DFT results

[VO(NH2OH)(H2O)4]2+ (solvent: water), distorted octahedral, doublet, ligand bound by 1 O on N, protonated at amine N; ligand, in any protonation state: hydroxylamine
functional: ωB97M-V/SMD//B3LYP-D4 with no outer waters
Wiberg bond order from V to the ligand's O on N: 0.55
Wiberg bond index for V–O(oxido): 2.12
WBI_min(V–OH2): 0.17
highest WBI among the V–H2O bonds: 0.34